DFT results

Au4Zn2Al [I4/mmm]; HISS+SOC; calculated band gap 0.00 eV